First-principles data

compound  symmetry  case  method  remark  result
GaAl4P2As3  Cm  Zn substituting for Al (site 3 of 4), 1 in 12  DFT-HSE06  doubtful: it includes the strain energy of another functional's geometry  energy of substitution 1.80 eV
trigonal SnLiRbCl₆  P312  -  r²SCAN+D3(BJ)  doubtful  hole conductivity effective mass (directional harmonic mean) 6.253 m₀